RhIrW$_2$(100) surface (I4/mmm), 3.9 Å slab by HSEsol (remark: doubtful: it includes the strain energy of another functional's geometry) -> surface formation energy 3.56 J/m2
La$_4$H$_3$FCl$_8$ (Imm2) by PBEsol+D3(BJ) (remark: doubtful: it includes the strain energy of another functional's geometry) -> excess enthalpy over a mechanical mixture of P63/mmc LaHCl$_2$ and P63/mmc LaFCl$_2$ 4.087 meV atom⁻¹
cubic Laves phase Co$_2$Nb, magnesium incorporated on the niobium sublattice, 1-in-8 replacement by r2SCAN (remark: doubtful: the cells may be in different spin or electronic states, so their differences needn't come from the stated change) -> substitution energy E$_{sub}$ -1.84 eV
Cd$_7$S$_3$Se$_2$Te$_2$ (Imm2), antimony incorporated on the tellurium sublattice, 1-in-4 replacement by mTASK (remark: doubtful) -> total spin magnetic moment of the cell 0.153 Bohr magnetons, highest spin moment of any atom 0.037 Bohr magnetons
Cd$_2$Ni$_8$LuY (P-4m2) by r2SCAN -> theoretical density 9.512 g/cc, mean NN distance 2.568 angstrom, average nearest-neighbor distance around Y (CN = 16) 2.922 angstrom, average nearest-neighbor distance around Lu (CN = 16) 2.901 angstrom
Ni$_2$Pt$_7$ (P-31m) by PET-OMat-S (machine-learned potential) -> bulk elastic modulus 225 GPa
Sn$_4$Zn (C2/c), neutral argon interstitial defect, Sn-rich limit, 30-atom supercell by HSE06 (remark: doubtful: it includes the strain energy of another functional's geometry) -> ΔE$_f$ 2.44 eV
InFeMn$_7$Nb$_3$ (P3m1), scandium incorporated on the niobium sublattice (next to 3 In, 12 Mn and 1 Nb), 1-in-9 replacement by vdW-DF-C09 -> density of states within about 0.4 eV of the Fermi energy 1.230 states/eV per atom
V$_2$ZrCaO$_8$ (I-4m2) by HISS+SOC -> calculated lowest direct band-gap energy E$_{dir}$ 4.789 eV
PtFeTi$_2$Sb$_2$ (I-42d) by MACE-MPA-0 (machine-learned potential) -> stiffness matrix element C44 43.85 GPa, Poisson's ratio (Voigt–Reuss–Hill average) 0.360, polycrystalline P-wave velocity 5.001 km/s, speed of sound (shear waves, polycrystal) 2.338 km/s, Debye temperature (elastic) 298.4 K
L12 Rh$_3$Sc(111) surface, 4.5 Å slab by HSE06 -> calculated energy band gap 0.00 eV
Al$_3$Co$_4$Ta (I4/mmm) by PET-OMat-S (machine-learned potential) -> Hill-averaged shear modulus G$_H$ 82.33 GPa, Young's modulus (Voigt–Reuss–Hill average) 214.1 GPa, stiffness matrix element C11 320.3 GPa, stiffness matrix element C12 71.10 GPa, stiffness matrix element C13 146.2 GPa, stiffness matrix element C33 238.3 GPa
Al$_2$Ga$_3$P$_2$As$_3$ (C2) by HSE06 (remark: doubtful: it includes the strain energy of another functional's geometry) -> formation energy per atom -0.56 eV atom⁻¹
Zn$_7$AuPt$_2$(11-20) surface (P3m1), 4.3 Å slab by r2SCAN+D3(BJ)-ATM+SOC (remark: doubtful) -> density of states within about 0.2 eV of the Fermi energy 0.338 states/eV per atom
Hf2TaIr (P4/mmm) by SCAN+rVV10 -> density of states within about 0.2 eV of the Fermi energy 0.860 states/eV per atom, average Fermi velocity 3.880 10⁵ m/s
BiAgNi$_6$ (P4/mmm) by SOGGA (remark: doubtful) -> total magnetic moment per atom 0.15 μB/atom
URuGa5 (P4/mmm), Au substituting for Ru, 25% Au by TM (remark: not the ground state) -> density of states within about 0.4 eV of the Fermi energy 0.754 states/eV per atom, near-E$_F$ spin polarization 21.25 %, highest spin moment of any atom 1.699 Bohr magnetons
Ga$_2$AsSb (P2$_1$), neutral antimony vacancy, simulation box of 32 atoms by SOGGA -> density of states within about 0.4 eV of the Fermi energy 0.389 states/eV per atom
AlAuTi (F-43m) by HISS -> bulk elastic modulus 140 GPa
Cd$_2$Mg$_2$Se$_3$Te (Cm), neutral cadmium vacancy (next to 2 Se and 2 Te), 32-atom supercell, referenced to the pure elements by LDA (remark: doubtful: it includes the strain energy of another functional's geometry) -> ΔE$_f$ 2.98 eV
Mg$_9$Si$_5$ (P6$_3$/m), calcium incorporated on the magnesium sublattice (4-fold site), 1-in-18 replacement by r2SCAN -> average of the 4 shortest interatomic distances from the doping site 2.890 angstrom, per-atom volume change ΔV/V$_0$ 2.954 %
SnHgCa$_2$ (Fm-3m), silver incorporated on the mercury sublattice, 1-in-8 replacement by rVV10 -> calculated highest occupied to lowest unoccupied eigenvalue gap 0.000 eV
Mg2STe (R3m), (11-20) surface, 8.5 Å film by HSE06 -> surface formation energy 0.33 J/m2
HgMg$_3$Te$_3$Se (R3m) by HSE06 -> calculated energy band gap 1.96 eV